DFT results

cleavage of the Ga–N bond by HF in water for the Ga(OH)2(H2O)-NH2 cluster model of GaN, 3 additional explicit water molecules, 1 M etchant, pathway in which the metal first binds the incoming group
functional: LC-ωPBE-D3(BJ)/SMD//B3LYP-D4
remark: this method missed its lab check; the metal has fewer neighbors than in many solids, so may react far more easily than its film; the metal may hold too few waters; ωB97M-V's barriers on metals are below measured ones
Gibbs energy barrier at 25 °C (largest rise from the reactants or any minimum reached first): 45.0 kJ/mol
log10 of the Eyring rate per bond in s⁻¹ (25 °C, 1 mol/L of etchant): 4.9

Al3Ni (Pnma), Ni self-interstitial, most favourable hollow-site position identified, excluding dumbbell configurations
functional: RPBE + dilute-defect thermodynamics
remark: not checked against measurements
effective (Arrhenius) formation energy at 300 °C (stoichiometric crystal): 1.09 eV
effective (Arrhenius) formation energy at 300 °C (0.2 at.% excess Al): 2.07 eV
effective (Arrhenius) formation energy at 300 °C (0.2 at.% excess Ni): 0.36 eV

amorphous InGaZnO4 of low density (5.53 g/cm³), Ga atom (neighbours O at 1.79, 1.83, 1.89 and 1.95 Å; nearest metal Zn at 2.82 Å; 3.06 Å from the defect) at an O vacancy (charge +2; the missing O was bonded to 1 In and 2 Ga; nearest metals In at 2.3 Å, Ga at 2.5 Å, Zn at 2.9 Å, Ga at 3.1 Å and Ga at 3.5 Å)
functional: LAK ΔSCF on r²SCAN geometries
remark: not checked against measurements; a learned potential made the glass; without the cell's charged background, about 0.2 eV higher per unit of positive charge
core-level Ga 2p binding-energy shift (relative to its element's mean in the defect-free film): 0.50 eV

incoming H atom adsorbed on Mo(110) with 8.0 H per nm² already on the surface, simulation cell of 1.12 nm² in the surface plane
functional: RPBE//rev-vdW-DF2
remark: the same calculation in rev-vdW-DF2 missed its lab check on clean surfaces
formation energy (against H2(g)): -0.51 eV
change in adsorption energy from the clean surface (positive if weaker): 0.07 eV

Ge (Fd-3m), compressive loading in the [111] direction, uniaxial stress state
functional: r2SCAN meta-GGA
transverse strain (along [1-10], at 12% compressive strain): 2.9 %
transverse strain (along [1-10], at 14% compressive strain): 3.7 %
transverse strain (along [1-10], at 16% compressive strain): 4.4 %
transverse strain (along [1-10], at 17.4% compressive strain): 5.0 %
transverse strain (along [1-10], at 18% compressive strain): 5.3 %
transverse strain (along [1-10], at 19% compressive strain): 5.9 %

bare W(110), C atom (in CO; bonded to O, and to 3 W of the surface) of the adsorbed product of the step Ru(dmbd)(CO)3 → Ru(dmbd)(CO)2* + CO* (dmbd = 2,3-dimethylbutadiene), coverage 0.88 per nm²
functional: r²SCAN ΔSCF on r²SCAN+rVV10 geometries
remark: not checked against measurements; the product may have lower forms
core-level C 1s binding-energy shift (relative to C bonded to O and Ru in gaseous Ru(dmbd)(CO)3, after adding the adsorbate-free surface's work function): -3.34 eV
initial-state part of the C 1s shift (relative to C bonded to O and Ru in gaseous Ru(dmbd)(CO)3, after adding the adsorbate-free surface's work function): -0.03 eV
final-state (screening) part of the C 1s shift (relative to C bonded to O and Ru in gaseous Ru(dmbd)(CO)3, after adding the adsorbate-free surface's work function): -3.31 eV

CHCHC on Ni-terminated δ-Ni2Si(100), axes b < a < c
functional: RPBE//rev-vdW-DF2
remark: the same calculation in rev-vdW-DF2 missed its lab check
formation energy (against CH4(g) and H2(g)): 4.66 eV

fluorine-passivated Si(100)-2×1 surface with one fluorine atom on each dimer atom, etch step (*Si)2(*SiF)CF + HF(g) → (*Si)(*SiF)CHF + *SiF (HF breaking the C-Si back bond; C in place of the reacting Si atom), periodic slab with a lateral area of 1.18 nm²
functional: transition-state theory on rev-vdW-DF2//r²SCAN+rVV10
remark: r2SCAN+rVV10 missed its lab check on barriers
log10 of the rate of crossing the barrier in s⁻¹ (from the gas at 1 Torr, per free site, 25 °C): -18.6
log10 of the rate of crossing the barrier in s⁻¹ (from the gas at 1 Torr, per free site, 250 °C): -9.3
log10 of the rate of crossing the barrier in s⁻¹ (from the gas at 1 Torr, per free site, 600 °C): -4.3
log10 of the rate constant of crossing the barrier in s⁻¹ (from the adsorbed state, 25 °C): -14.3
log10 of the rate constant of crossing the barrier in s⁻¹ (from the adsorbed state, 250 °C): -2.8
log10 of the rate constant of crossing the barrier in s⁻¹ (from the adsorbed state, 600 °C): 3.3

regular silicon-silicon bond near the interface of Si4O5N2 on Si(001), 0.1 Å into the amorphous Si4O5N2 from interface 2, total charge 0, reaction: Si-Si + HF → Si-F + H-Si
functional: HISS
remark: one path at one site in one model; not checked against measurements
energy of the transition state relative to the neutral site alone and HF in the gas: 1.98 eV
energy of the final state relative to the neutral site alone and HF in the gas: 0.68 eV

H2 on Al/Ni-terminated NiAl(110) with 8.5 preadsorbed CH3 per nm², simulation cell of 0.94 nm² in the surface plane
functional: r²SCAN+rVV10//rev-vdW-DF2
remark: the same calculation in rev-vdW-DF2 missed its lab check on clean surfaces
adsorption energy (negative if bound): -0.05 eV
change in adsorption energy from the clean surface (positive if weaker): -0.01 eV

exchange reaction WF6(g) + AlH3(g) → WHF5(g) + AlH2F(g)
functional: r²SCAN-D4//ωB97X-D3(BJ)
remark: not checked against measurements
transition-state enthalpy at 298 K (relative to the separated reactants, singlet path, step 2 of 2): -54.8 kJ/mol

a-Al2O3 slab with 7.2 surface OH per nm², reaction O-H* + WCl5 → O-WCl4* + HCl at a full inhibitor layer of (dimethylamino)trimethylsilane (bound by SiMe3(NMe2) + H* → SiC3H9* + C2H7N; 2.7 per nm²), less one molecule per cell,, at a gas pressure of 10 Pa, in a 1.11 nm² simulation cell
functional: transition-state theory on HSE06-D3(BJ)//r²SCAN+rVV10
remark: not checked against measurements; an unconfirmed saddle; one patch of a glass that a learned potential made; the slab has a lower form; with estimated vibrations
Arrhenius activation energy of the reaction from the adsorbed state (400 °C): 0.22 eV
log10 of the rate constant of the reaction from the adsorbed state in s⁻¹ (400 °C): 12.2
log10 of the reverse rate constant in s⁻¹ (400 °C): 8.2
log10 of the reaction probability per collision (400 °C): 0.0